ωB97X-D3(BJ) run on gaseous MgCp(iPr), name: (cyclopentadienyl)(isopropyl)magnesium finished: shortest Mg-C distance (center to ligand) = 2.095 Å, longest Mg-C distance (center to ligand) = 2.322 Å, C-Mg-Cp angle = 179 degrees
ωB97X-D3(BJ) run on gaseous MgCp2(NH3)⁺, doublet, cation of: amminebis(cyclopentadienyl)magnesium finished: shortest Mg-C distance (center to ligand) = 2.307 Å, longest Mg-C distance (center to ligand) = 2.637 Å, Mg-N distance = 2.142 Å, Cp-Mg-Cp angle = 134 degrees, smallest Cp-Mg-N angle = 106 degrees, largest Cp-Mg-N angle = 120 degrees